First-principles data

ScTiNi [Pnma], (001) surface plane, 3.7 Å thick | PET-OMat-S (machine-learned potential) | surface energy per unit area: 1.44 J m-2
MgCdS2 [Pmmn], Se substituting for S (next to 4 Cd and 2 Mg), 1 in 16 | TASK | calculated largest spacing between adjacent energy levels near the Fermi level: 2.476 eV | calculated E_LUMO − E_HOMO: 2.476 eV
Ga8Te3Se4S [P1], P substituting for Se (site 3 of 4), 1 in 8 | rVV10 | lattice parameter a: 3.954 Å | lattice parameter b: 6.853 Å | cell parameter along the c axis: 16.48 Å | average distance from the impurity site to the 3 nearest atoms: 2.366 Å | relative change in volume per atom: -1.556 %
TaV₂Si₆ [C222] | optB88-vdW | density of states within about 0.4 eV of the Fermi energy: 0.399 states/eV per atom
La₂Y₂Ge₂O [I4/mmm], (100) surface plane, 4.5 Å thick | r2SCAN | density of states within about 0.2 eV of the Fermi energy: 0.884 states/eV per atom
MgGeP2 [I-42d], Ir substituting for Mg, 1 in 10 | r²SCAN+D3(BJ)-ATM | calculated largest spacing between adjacent energy levels near the Fermi level: 0.602 eV | calculated E_LUMO − E_HOMO: 0.000 eV; vs measured: undoped MgGeP2 (sphalerite, F-43m): band gap 2.0 eV
ZrTi₂Nb₆ [C2/m] | HSE06 (remark: doubtful: it includes the strain energy of another functional's geometry) | formation energy from the elements: 0.08 eV/atom
PtPd₅As [P4/mmm], neutral As(Pd) center (12-fold site), 28 atoms/cell | SCAN+rVV10 | density of states within about 0.4 eV of the Fermi energy: 0.658 states/eV per atom
ZrNbN₂ [P6₃mc] | HSE06 | formation energy from the elements: -1.37 eV/atom
TaNb₂Ag₆ [R3̄m] | r²SCAN+D3(BJ)+SOC | calculated energy gap: 0.00 eV
Rb₂RhF₆ [P3̄m1], (112̄0) surface plane, 5.9 Å thick | HSE06 | conduction band minimum below the vacuum level: 4.97 eV
Tl₂ZrBr₆ [R3̄], 2D sheet, 1 monolayer | mTASK | conduction band minimum below the vacuum level: 3.25 eV
hcp metallic silver [P6₃/mmc], Li(Ag) center, 2.78% Li-doped | optPBE-vdW | density of states within about 0.4 eV of the Fermi energy: 0.277 states/eV per atom
Ag₂Au₇Cu [Pm] | r2SCAN | formation energy from the elements: -0.04 eV/atom
Hf₃ZrN₂ [C2/m], O(N) center (next to 4 Hf and 2 Zr), on 1 of 12 sublattice sites | PBEsol | energy of substitution: -1.43 eV
CoAu₂CuSn₄ [P2/m], Cd(Cu) center, on 1 of 4 sublattice sites | SevenNet-l3i5 (machine-learned potential) | energy of substitution: 0.42 eV